Simulation summary

CdCuB4H16 in Cmm2 / DFT-PBEsol / electronic DOS in a window of about ±0.4 eV centered on the Fermi energy 0.147 states/eV per atom
HfTaC$_2$ in P2/m, monoclinic, in the TiTaC$_2$ lattice / PBE+rVV10L / electronic DOS in a window of about ±0.4 eV centered on the Fermi energy 0.237 states/eV per atom
manganese diboride (MnB$_2$) in P6/mmm, hexagonal / DFT (LDA) / electronic DOS in a window of about ±0.4 eV centered on the Fermi energy 0.235 states/eV per atom / highest spin magnetic moment among all atomic sites 2.419 Bohr magnetons; vs experimental value: ordered moment 2.6 μB (for Mn, 77 K)
Ga$_3$N$_2$P in P6$_3$mc, hexagonal, under 1.5 GPa / AM05 / electronic DOS in a window of about ±0.4 eV centered on the Fermi energy 0.063 states/eV per atom